Calculated properties

At the r2SCAN molecular dynamics level, the recoil ejection of Hf from the surface of hydroxylated monoclinic HfO2(-111) surface (terminal OH 2.3 nm⁻², bridging OH 2.3 nm⁻²) after OH-to-F substitution of 4.6 nm⁻² (kick along the outward normal to the Hf atom, which has 5 Hf-O and 2 Hf-F bonds to the surface and lies 1.19 Å below the highest atom, 1.31 nm² cell at 0 K, one trajectory after a recoil of 22.85 eV, the departing fragment being the kicked atoms with any ligands that hung on them, less any that have broken away) shows a kinetic energy of the departing fragment along the normal (at 10.35 fs) of 20.99 eV, a kinetic energy of the departing fragment along the normal (at 22.14 fs) of 17.07 eV, a kinetic energy of the departing fragment along the normal (at 35.44 fs) of 12.75 eV, a kinetic energy of the departing fragment along the normal (at 48.32 fs) of 9.04 eV, a kinetic energy of the departing fragment along the normal (at 67.9 fs) of 4.68 eV and a kinetic energy of the departing fragment along the normal (at 95.57 fs) of 1.51 eV.